Calculated properties

In3GaN4 (No. 6) | PET-MAD-S 1.6 (machine-learned potential) | energy of formation -0.23 eV/atom
Hf2Zr2CN3 (No. 160) | MACE-MPA-0 (machine-learned potential) | energy of formation -1.61 eV/atom
Co2ZnSn (No. 123) | PBEsol (remark: doubtful) | energy of formation 0.04 eV/atom
AgCuIn4 (No. 97) | PET-MAD-S 1.6 (machine-learned potential) | energy of formation -0.01 eV/atom